DFT results

RPBE predicts that Al3 cluster on W(110) (non-reacted adsorption configuration) (remark: the same calculation in r2SCAN+rVV10 missed its lab check) has an energy of the heaped or upright form less the flat-lying form of 1.68 eV. HSE06+D3(BJ)//r²SCAN+rVV10 gives a 4-atom In cluster on Si(100)-(2×1), with one H on each dimer atom (unreacted with the surface) (remark: the same calculation in r2SCAN+rVV10 missed its lab check; rests on an intact structure that is metastable against reacting with the surface; the program warned about an electronic state; the flat form isn't level) an energy of the heaped or upright form less the flat-lying form of 0.29 eV. RPBE predicts that In5 cluster on Mo(110) (non-reacted adsorption configuration) (remark: the same calculation in r2SCAN+rVV10 missed its lab check; a larger cell may hold a lower, longer shape) has an energy of the heaped or upright form less the flat-lying form of 0.69 eV. RPBE gives Ru3 cluster on Pt(111) (non-reacted adsorption configuration) (remark: the same calculation in r2SCAN+rVV10 missed its lab check; the heaped form may be barely stable, or a saddle; its magnetic state differs between methods) an energy of the heaped or upright form less the flat-lying form of 1.25 eV. GGA-PBEsol predicts that Au_2/TiN(100) (clean surface) (non-reacted adsorption configuration) (remark: the same calculation in r2SCAN+rVV10 missed its lab check) has an energy of the heaped or upright form less the flat-lying form of 0.42 eV. HSE06+D3(BJ)//r²SCAN+rVV10 predicts that Rh4 adsorbed on single-layer 1T-SnS2 (non-reacted adsorption configuration) (remark: the same calculation in r2SCAN+rVV10 missed its lab check; rests on an intact structure that is metastable against reacting with the surface; the flat form isn't level) has an energy of the heaped or upright form less the flat-lying form of 1.32 eV. r²SCAN+rVV10 predicts that a 2-atom Cu cluster on Ru(0001), with a full layer of H in fcc hollows (unreacted with the surface) (remark: this method missed its lab check; rests on an intact structure that is metastable against reacting with the surface) has an energy of the heaped or upright form less the flat-lying form of 1.56 eV. r²SCAN+rVV10 gives a 4-atom Cu cluster on bare GaAs(110) (unreacted with the surface) (remark: this method missed its lab check; an atom lies within the surface; rests on an intact structure that is metastable against reacting with the surface; the flat form isn't level) an energy of the heaped or upright form less the flat-lying form of -0.04 eV. r²SCAN+rVV10 predicts that a 3-atom Rh cluster on monolayer MoS2 (unreacted with the surface) (remark: this method missed its lab check; rests on an intact structure that is metastable against reacting with the surface) has an energy of the heaped or upright form less the flat-lying form of 0.74 eV. GGA-PBEsol predicts that an adsorbed tin cluster of 6 atoms on graphene (non-reacted adsorption configuration) (remark: the same calculation in r2SCAN+rVV10 missed its lab check) has an energy of the heaped or upright form less the flat-lying form of -1.61 eV. r²SCAN+rVV10 gives Ru4 cluster on Cu(111) (non-reacted adsorption configuration) (remark: this method missed its lab check; its magnetic state differs between methods) an energy of the heaped or upright form less the flat-lying form of 1.75 eV. rev-vdW-DF2 predicts that Mn_2 cluster on α-cristobalite SiO2(101) with 4.9 single silanols per nm² (non-reacted adsorption configuration) (remark: the same calculation in r2SCAN+rVV10 missed its lab check; the heaped form may be barely stable, or a saddle; its magnetic state differs between methods) has an energy of the heaped or upright form less the flat-lying form of 0.20 eV. r²SCAN+rVV10 gives a 4-atom Co cluster on Ir(111) (unreacted with the surface) (remark: this method missed its lab check) an energy of the heaped or upright form less the flat-lying form of 1.00 eV. GGA-PBEsol gives a 3-atom Au cluster on hydroxylated α-Al2O3(0001), with 15.3 bridging OH per nm² (non-reacted adsorption configuration) (remark: the same calculation in r2SCAN+rVV10 missed its lab check; may include a change of the surface itself; the flat form isn't level) an energy of the heaped or upright form less the flat-lying form of -0.47 eV. GGA-PBEsol gives Ag_6/InP(110) (clean surface) (non-reacted adsorption configuration) (remark: the same calculation in r2SCAN+rVV10 missed its lab check; a larger cell may hold a lower, longer shape) an energy of the heaped or upright form less the flat-lying form of 0.09 eV. r²SCAN+rVV10 predicts that Ta_6/c-TaN(100) (clean surface, distorted cubic substrate) (non-reacted adsorption configuration) (remark: this method missed its lab check; rests on an intact structure that is metastable against reacting with the surface; the slab's magnetism may be an artefact; a soft, vacancy-free slab, unlike the real crystal) has an energy of the heaped or upright form less the flat-lying form of 1.39 eV. GGA-PBEsol gives a 3-atom Ag cluster on bare MgO(100) (unreacted with the surface) (remark: the same calculation in r2SCAN+rVV10 missed its lab check; the flat form isn't level) an energy of the heaped or upright form less the flat-lying form of -0.22 eV. GGA-PBEsol gives a 5-atom Rh cluster on monolayer 1T-PtSe2 (unreacted with the surface) (remark: the same calculation in r2SCAN+rVV10 missed its lab check; rests on an intact structure that is metastable against reacting with the surface; the flat form isn't level) an energy of the heaped or upright form less the flat-lying form of -0.50 eV. r²SCAN+rVV10 gives Cu_6 adsorbed on pristine β-Si3N4(0001) (non-reacted adsorption configuration) (remark: this method missed its lab check; the surface is metastable, as it has a lower form) an energy of the heaped or upright form less the flat-lying form of 0.08 eV. r²SCAN+rVV10 gives monolayer WSe2 with an adsorbed Sb_6 cluster (non-reacted adsorption configuration) (remark: this method missed its lab check; the flat form isn't level) an energy of the heaped or upright form less the flat-lying form of -1.90 eV. RPBE predicts that Co_4/RuO2(110) (clean surface) (non-reacted adsorption configuration) (remark: the same calculation in r2SCAN+rVV10 missed its lab check; the slab's magnetism may be an artefact) has an energy of the heaped or upright form less the flat-lying form of 0.38 eV. HSE06+D3(BJ)//r²SCAN+rVV10 predicts that Cu_4 on a bare (110)-oriented rutile TiO2 substrate (non-reacted adsorption configuration) (remark: the same calculation in r2SCAN+rVV10 missed its lab check; the program warned about an electronic state; depends on the slab's thickness) has an energy of the heaped or upright form less the flat-lying form of 0.29 eV. rev-vdW-DF2 gives monolayer WS2 with an adsorbed W_5 cluster (non-reacted adsorption configuration) (remark: the same calculation in r2SCAN+rVV10 missed its lab check; rests on an intact structure that is metastable against reacting with the surface) an energy of the heaped or upright form less the flat-lying form of -2.31 eV. rev-vdW-DF2 predicts that Pd_3/GaN(10-10) (clean surface) (non-reacted adsorption configuration) (remark: the same calculation in r2SCAN+rVV10 missed its lab check) has an energy of the heaped or upright form less the flat-lying form of 1.16 eV. GGA-PBEsol predicts that Al 5-mer on clean Ge(100) reconstructed p(2×2) with buckled dimers (non-reacted adsorption configuration) (remark: the same calculation in r2SCAN+rVV10 missed its lab check; a much lower form may have been missed; rests on an intact structure that is metastable against reacting with the surface; the flat form isn't level) has an energy of the heaped or upright form less the flat-lying form of 1.29 eV. RPBE predicts that Mo4 cluster on Co(0001) (non-reacted adsorption configuration) (remark: the same calculation in r2SCAN+rVV10 missed its lab check) has an energy of the heaped or upright form less the flat-lying form of 1.09 eV. r²SCAN+rVV10 predicts that a 6-atom Cu cluster on Ta(110) (unreacted with the surface) (remark: this method missed its lab check) has an energy of the heaped or upright form less the flat-lying form of 1.03 eV. GGA-PBEsol gives Pt_5/TaC(100) (clean surface) (non-reacted adsorption configuration) (remark: the same calculation in r2SCAN+rVV10 missed its lab check; a larger cell may hold a lower, longer shape) an energy of the heaped or upright form less the flat-lying form of -0.20 eV. r²SCAN+rVV10 gives Mo6 cluster on Al(111) (non-reacted adsorption configuration) (remark: this method missed its lab check; rests on an intact structure that is metastable against reacting with the surface) an energy of the heaped or upright form less the flat-lying form of -0.39 eV. RPBE predicts that Ti_4/ZrN(100) (clean surface) (non-reacted adsorption configuration) (remark: the same calculation in r2SCAN+rVV10 missed its lab check; the program warned about an electronic state; its magnetic state differs between methods) has an energy of the heaped or upright form less the flat-lying form of 2.01 eV. rev-vdW-DF2 gives a 6-atom Bi cluster on monolayer h-BN (unreacted with the surface) (remark: the same calculation in r2SCAN+rVV10 missed its lab check; the flat form may be barely stable, or a saddle) an energy of the heaped or upright form less the flat-lying form of -2.10 eV.